hexagonal V2Ru3Ir3 (space group #187), Au replacing Ir, 1 out of 9 by TM (remark: doubtful: it includes the strain energy of another functional's geometry) => substitution energy E_sub 1.17 eV